- CdFO4TiY (space group Pnma, orthorhombic): r2SCAN volume 13.7 Å³/atom
- C3Hf6O6Rb2 (space group P21/c, monoclinic): r2SCAN magnetic moment 0.00 μB/atom
- Hf2Sn (space group P63/mmc, hexagonal): r2SCAN magnetic moment 0.00 μB/atom
- Cu2La2O7Sr (space group I4/mmm, tetragonal): r2SCAN magnetic moment 0.00 μB/atom
- AcO3Ti (space group I4/mcm, tetragonal), neutral O-site vacancy (VO): r2SCAN change of the net moment by a vacancy 0.00 μB
- NaTaSe2 (space group P63/mmc), interstitial He: r2SCAN binding energy of one added He atom -0.90 eV, volume that one added He atom takes up 7.5 Å³, change of the cell's net moment with one He atom added 0.00 μB
- SnSe2 (space group I41/acd): r2SCAN+rVV10 magnetic moment 0.00 μB/atom
- K2O3Sn (space group Pnma, orthorhombic): r2SCAN+rVV10 shear modulus 25 GPa, Young's modulus 66 GPa
- B2Cu2I2O3 (space group C2, monoclinic): HSE06 calculated least direct gap 3.16 eV, calculated band gap with spin-orbit coupling 3.02 eV
- antiperovskite AsMg3N (space group Pm-3m, cubic), neutral N-site vacancy (VN): r2SCAN (remark: unsure) change of the net moment by a vacancy 0.00 μB
- monoclinic InSe (space group C2/m, monoclinic), H at an interstitial site (H_i): r2SCAN+rVV10, against HSE06's band edges defect's donor level, below the conduction-band bottom 0.57 eV, defect's acceptor level, above the valence-band top 1.00 eV, defect's deepest level, from the nearer band edge 0.57 eV, formation energy of interstitial H⁺ at the valence-band top 1.02 eV
- KMnS2 (space group C2/m, monoclinic): r2SCAN calculated band gap 1.42 eV
- BSe (space group R-3m, rhombohedral): HSE06 calculated least direct gap 3.92 eV, calculated band gap with spin-orbit coupling 2.57 eV
- cubic GeO3Sr: derived from HSE06, and from the study of self-trapping (r2SCAN, with the carrier's self-interaction removed), with any spin-orbit correction calculated band gap, with any spin-orbit shift, less the depth of the self-trapped hole's level 1.12 eV
- HfO2 (space group P-3m1, trigonal): r2SCAN+rVV10 magnetic moment 0.00 μB/atom
- MgZn3As3 (space group Imm2): r2SCAN volume 21.1 Å³/atom